In3GaAs2Sb2 [C2/m], (100) surface, 13.4 Å film
functional: r2SCAN meta-GGA
DOS near EF (about ±0.2 eV): 0.323 states/eV per atom

Ge2SiTi3Zr3 [P-62m], (10-10)-oriented surface, film thickness 18.2 Å
functional: DFT (PBEsol)
DOS near EF (about ±0.2 eV): 0.788 states/eV per atom

La2MgNbO6 [R-3], (11-20)-oriented surface, film thickness 5.7 Å
functional: HSE06 hybrid DFT
electron affinity χ: 2.91 eV

GaMg4Zn [P4/mmm], (110)-oriented surface, film thickness 11.5 Å
functional: HSE06 hybrid DFT
calculated band gap: 0.00 eV

AlGa2La4 [R-3m], (10-11)-oriented surface, film thickness 4.4 Å
functional: DFT (PBEsol)
DOS near EF (about ±0.2 eV): 1.327 states/eV per atom

Nb2MoSi2 [P4/mbm], W substituting for Mo, 1 in 6
functional: AM05
remark: doubtful: it includes the strain energy of another functional's geometry
energy of substitution: 0.31 eV

Ge2MgPdSr [I-4m2], (100)-oriented surface, film thickness 8.6 Å
functional: r2SCAN meta-GGA
γ_surf: 1.04 J m⁻²

PbSe6Sn5 [C2/m], neutral Sn-site vacancy (site 3 of 3), 36-atom simulation cell
functional: r2SCAN meta-GGA
remark: doubtful: the cells may differ in a second way, such as a distortion that only some of them made, so their differences needn't come from the stated change
average outward breathing displacement of the defect's nearest neighbours: 0.091 Å
largest atomic shift in the host crystal: 0.168 Å

Pt7V [I4/mmm]
functional: PET-OMat-S (machine-learned potential)
V/N: 15.3 Å^3/atom

Al3GaInP5 [Imm2], (010)-oriented surface, film thickness 7.8 Å
functional: SCAN+rVV10
electron affinity χ: 4.20 eV

AgFSrTe [P4/nmm], (100)-oriented surface, film thickness 4.3 Å
functional: HSE06 hybrid DFT
IP: 4.38 eV

F8LaPd2 [C2/m], Ni replacing Pd, 1 of 6 replaced
functional: r²SCAN+rVV10
remark: doubtful: the cells may be in different spin or electronic states, so their differences needn't come from the stated change
DOS near EF (about ±0.4 eV): 0.201 states/eV per atom

GeHf2Nb [P4/mmm], (110)-oriented surface, film thickness 4.9 Å
functional: r2SCAN meta-GGA
mean nearest-neighbor separation: 2.839 Å
z_max − z_min of the slab's atomic positions: 2.911 Å
smallest interatomic separation: 2.811 Å

4H-zinc sulfide, Bi replacing S (site 2 of 2), 1 of 16 replaced
functional: r2SCAN meta-GGA
a-axis length: 3.832 Å
c-axis length: 12.70 Å
⟨d⟩ from the doped site to its 4 NNs: 2.595 Å
volumetric strain based on volume per atom: 3.085 %

ordered Ga0.125Al0.875N [Fmm2], neutral Ga on the Al site (site 3 of 4), 64 atoms per supercell, pure elements as reference
functional: r²SCAN+rVV10
remark: doubtful: it includes the strain energy of another functional's geometry
formation energy: 2.46 eV

Cd2HfO6Ti [R3]
functional: DFT (PBEsol)
remark: doubtful
reciprocal of the direction-averaged inverse hole effective mass: 1.337 m_0